Calculations on rhombohedral Ag1 Au1 F2 [R-3m] with r²SCAN+rVV10 yield a theoretical density of 9.63 g/cm³, a cohesive energy (E_coh) of 3.12 eV/atom and a N(E_F) of 0.196 per eV per atom.

With DFT-r2SCAN, we obtain for monoclinic Ge2 N5 Ti1 Zr1 [P2_1/m] a theoretical density of 5.50 g/cm³, an energy above the convex hull of competing phases of 79 meV atom⁻¹ and a cohesive energy (E_coh) of 5.59 eV/atom.

Calculations on trigonal Mg1 Sb5 [P-3m1] with r²SCAN+rVV10 yield a theoretical density of 5.98 g/cm³, an energy above the convex hull of competing phases of 25 meV atom⁻¹, a cohesive energy (E_coh) of 2.74 eV/atom and a N(E_F) of 0.10 per eV per atom.

With DFT-r2SCAN, we obtain for monoclinic Au4 Cu2 O3 [Pm] a theoretical density of 13.25 g/cm³, an energy above the convex hull of competing phases of 88 meV atom⁻¹, a cohesive energy (E_coh) of 3.63 eV/atom and a N(E_F) of 0.20 per eV per atom.

With r²SCAN+rVV10, we obtain for tetragonal C1 Mn4 N1 [P4_122] a theoretical density of 6.10 g/cm³, an energy above the convex hull of competing phases of 101 meV atom⁻¹, a cohesive energy (E_coh) of 4.61 eV/atom and a N(E_F) of 0.40 per eV per atom.

With r²SCAN+rVV10, we obtain for MgTiTe [P3m1] a theoretical density of 4.04 g/cm³, an energy above the convex hull of competing phases of 139 meV atom⁻¹, a cohesive energy (E_coh) of 3.63 eV/atom and a N(E_F) of 0.28 per eV per atom.

With DFT-HSE06, we obtain for monoclinic Ca1 In8 Na10 S20 Ti1 [P2] a theoretical density of 3.72 g/cm³ and an energy above the convex hull of competing phases of 12 meV atom⁻¹.

Calculations on rhombohedral Na1 O6 Os1 W1 [R3] with DFT-HSE06 yield a theoretical density of 7.49 g/cm³.

With DFT-r2SCAN, we obtain for orthorhombic Ag1 Cs2 Sb1 [Cmcm] a theoretical density of 4.84 g/cm³, an energy above the convex hull of competing phases of -22 meV atom⁻¹ and a cohesive energy (E_coh) of 2.20 eV/atom.

With DFT-r2SCAN, we obtain for trigonal Mn3 Sb1 Ti2 [P-3m1] a theoretical density of 6.85 g/cm³, a cohesive energy (E_coh) of 3.81 eV/atom and a N(E_F) of 0.679 per eV per atom.

Calculations on ScCoBi7 [C2/m] with r²SCAN+rVV10 yield a theoretical density of 9.57 g/cm³, an energy above the convex hull of competing phases of 100 meV atom⁻¹, a cohesive energy (E_coh) of 3.10 eV/atom and a N(E_F) of 0.36 per eV per atom.

Calculations on orthorhombic B2 O5 Si1 [C222_1] (no spin) with r²SCAN+rVV10 yield a theoretical density of 2.35 g/cm³ and a cohesive energy (E_coh) of 6.67 eV/atom.

Calculations on orthorhombic Co1 Mg1 Mo1 [Ama2] with DFT-r2SCAN yield a theoretical density of 6.12 g/cm³, an energy above the convex hull of competing phases of 80 meV atom⁻¹, a cohesive energy (E_coh) of 3.94 eV/atom and a N(E_F) of 0.63 per eV per atom.

Calculations on Y2MoO5 [P-1] with DFT-r2SCAN yield a theoretical density of 5.66 g/cm³, an energy above the convex hull of competing phases of 27 meV atom⁻¹ and a cohesive energy (E_coh) of 6.75 eV/atom.

With DFT-r2SCAN, we obtain for rhombohedral Ba1 P2 Ti1 [R-3m] a theoretical density of 4.50 g/cm³, an energy above the convex hull of competing phases of 186 meV atom⁻¹, a cohesive energy (E_coh) of 4.47 eV/atom and a N(E_F) of 0.21 per eV per atom.

Calculations on cubic Ag1 Hg2 Pu5 [Pn-3m] with DFT-r2SCAN yield a theoretical density of 14.43 g/cm³, an energy above the convex hull of competing phases of 112 meV atom⁻¹, a cohesive energy (E_coh) of 2.61 eV/atom and a N(E_F) of 1.53 per eV per atom.